{"compound": "gas-phase reaction RhCp(C2H4)2 + H2 → RhH(C2H4)2 + CpH", "method": "CCSD(T)//PBE0-D3(BJ)", "remark": "not checked against measurements", "reaction enthalpy at 298 K [kJ/mol]": 182.1}
{"compound": "the gas-phase reaction Al(CH2CHCH2)(C2H5)2 → Al(CH2CHCH2) + CH3CH2CH2CH3", "method": "r2SCAN-D4//PBE0-D3(BJ)", "remark": "not checked against measurements", "reaction enthalpy at 298 K [kJ/mol]": 112.0}
{"compound": "gas-phase insertion reaction of SiH2 with WO2Cl2 giving WO2(SiH2Cl)Cl", "method": "CCSD(T)//ωB97X-D3(BJ)", "remark": "the same calculation in ωB97M-V missed its lab check on transition metals' reaction enthalpies", "reaction enthalpy at 298 K [kJ/mol]": -194.1}
{"compound": "ligand exchange between TiBr4 and SiH3N(CH3)2 to give Ti(N(CH3)2)Br3 and SiH3Br in the gas phase", "method": "CCSD(T)//ωB97X-D3(BJ)", "remark": "not checked against measurements", "reaction enthalpy at 298 K [kJ/mol]": -14.8}
{"compound": "the gas-phase abstraction Ir(MeCp)(chd) + CH3 → Ir(cyclo[C(CH2)CHCHCHCH])(chd) + CH4", "system": "chd: 1,3-cyclohexadiene", "method": "PW6B95-D3(BJ)//ωB97X-D3(BJ)", "remark": "the same calculation in ωB97M-V missed its lab check on transition metals' reaction enthalpies", "reaction enthalpy at 298 K [kJ/mol]": -60.9}
{"compound": "gas-phase reaction La(NEt2)3 → La(NHEt)(NEt2)2 + C2H4", "method": "r2SCAN-D4//PBE0-D3(BJ)", "remark": "not checked against measurements", "reaction enthalpy at 298 K [kJ/mol]": 86.4}
{"compound": "the gas-phase oxidative addition Rh(EtCp) + SiH2Cl2 → Rh(SiH2Cl)(EtCp)Cl", "method": "ωB97M-V//ωB97X-D3(BJ)", "remark": "this method missed its lab check on transition metals' reaction enthalpies", "reaction enthalpy at 298 K [kJ/mol]": -166.3, "Gibbs energy of reaction at 100 °C and 1 bar [kJ/mol]": -95.5, "Gibbs energy of reaction at 200 °C and 1 bar [kJ/mol]": -75.6, "Gibbs energy of reaction at 300 °C and 1 bar [kJ/mol]": -55.7, "Gibbs energy of reaction at 400 °C and 1 bar [kJ/mol]": -35.9}
{"compound": "gas-phase reaction Al(Me-amd)(CH3)2 → Al(CH3NC(CH3)NCH2)(CH3)2 + H", "system": "Me-amd: N,N'-dimethylacetamidinate", "method": "rev-vdW-DF2//PBE0-D3(BJ)", "remark": "not checked against measurements", "reaction enthalpy at 298 K [kJ/mol]": 349.2}
{"compound": "gas-phase reaction Bi(OEt)3 + NH3 → Bi(NH2)(OEt)2 + EtOH", "method": "ωB97M-V//PBE0-D3(BJ)", "remark": "not checked against measurements", "reaction enthalpy at 298 K [kJ/mol]": 35.8, "Gibbs energy of reaction at 298 K and 1 bar [kJ/mol]": 28, "Gibbs energy of reaction at 500 K and 1 bar [kJ/mol]": 21, "Gibbs energy of reaction at 700 K and 1 bar [kJ/mol]": 13}
{"compound": "the gas-phase ligand exchange MoCl4 + Zn(C2H5)2 → Mo(C2H5)Cl3 + Zn(C2H5)Cl", "method": "ωB97M-V//ωB97X-D3(BJ)", "remark": "not checked against measurements", "reaction enthalpy at 298 K [kJ/mol]": -70.0, "Gibbs energy of reaction at 100 °C and 1 bar [kJ/mol]": -74.6, "Gibbs energy of reaction at 200 °C and 1 bar [kJ/mol]": -75.9, "Gibbs energy of reaction at 300 °C and 1 bar [kJ/mol]": -77.4, "Gibbs energy of reaction at 400 °C and 1 bar [kJ/mol]": -78.8}
{"compound": "gas-phase reaction Mo(OiPr)6 + NH3 → Mo(NH2)(OiPr)5 + iPrOH", "method": "ωB97M-V//PBE0-D3(BJ)", "remark": "not checked against measurements", "reaction enthalpy at 298 K [kJ/mol]": 57.6, "Gibbs energy of reaction at 298 K and 1 bar [kJ/mol]": 47, "Gibbs energy of reaction at 500 K and 1 bar [kJ/mol]": 38, "Gibbs energy of reaction at 700 K and 1 bar [kJ/mol]": 28}
{"compound": "gas-phase reaction Hf(CH3O)3Cp + SiH(OSiH3)3 → Hf(Si(OSiH3)3)(CH3O)2Cp + CH3OH", "system": "second reactant: a molecular model of a hydride; surface modeled: silica", "method": "PW6B95-D3(BJ)//ωB97X-D3(BJ)", "remark": "not checked against measurements", "reaction enthalpy at 298 K [kJ/mol]": 138.4}
{"compound": "the gas-phase reaction SbH2(iPr) → SbH3 + propene", "method": "r2SCAN-D4//PBE0-D3(BJ)", "remark": "not checked against measurements", "reaction enthalpy at 298 K [kJ/mol]": 90.7}
{"compound": "gas-phase reaction SiCl3(CH2CH2CH3) + Si(OH)3(Si(OH)3) → Si(OH)3(SiCl2(CH2CH2CH3)) + SiCl(OH)3", "system": "second reactant: a molecular model of an oxygen vacancy, which is an Si-Si bond; surface modeled: silica", "method": "CCSD(T)//ωB97X-D3(BJ)", "remark": "not checked against measurements", "reaction enthalpy at 298 K [kJ/mol]": -16.0}
{"compound": "gas-phase reaction In(NEtMe)3 → InH(NEtMe)2 + MeN=CHMe", "method": "ωB97M-V//PBE0-D3(BJ)", "remark": "not checked against measurements", "reaction enthalpy at 298 K [kJ/mol]": 67.2, "Gibbs energy of reaction at 298 K and 1 bar [kJ/mol]": 12, "Gibbs energy of reaction at 500 K and 1 bar [kJ/mol]": -28, "Gibbs energy of reaction at 700 K and 1 bar [kJ/mol]": -68}
{"compound": "the gas-phase reaction AsH2(NEt2) → AsH2(NHEt) + C2H4", "method": "CCSD(T)//PBE0-D3(BJ)", "remark": "not checked against measurements", "reaction enthalpy at 298 K [kJ/mol]": 70.8}